{"formula": "Ba₃Mg₂ZnB₃O₉F₃", "sg": "R3, no. 146", "xc": "rSCAN", "remark": "doubtful: it includes the strain energy of another functional's geometry", "energy of mixing ΔE_mix (reference states: BaZnBO₃F and BaMgBO₃F, both in space group P6̄) [meV atom⁻¹]": -1.570}
{"formula": "Ba₃MgZn₂B₃O₉F₃", "sg": "R3, no. 146", "xc": "vdW-DF-cx", "remark": "doubtful: it includes the strain energy of another functional's geometry", "energy of mixing ΔE_mix (reference states: BaZnBO₃F and BaMgBO₃F, both in space group P6̄) [meV atom⁻¹]": -1.076}